{"formula": "hydroxylated (101) face of α-cristobalite SiO2 with 4.9 OH nm⁻² present as single silanols", "case": "band of the Si-O stretch of OH bonded to Si (mixed with the motion of the slab's own bonds; the higher in wavenumber of 2 such; 3 modes per cell) at the reacting site before the step O-Hf(C5H5)2Cl* + H2O → O-Hf(C5H5)2(OH)* + HCl (earlier: HfCp2Cl2 binds at O-H and loses Cl as HCl), 1.6 nm² cell", "xc": "rev-vdW-DF2", "bond length averaged over the stretching bonds [Å]": 1.636}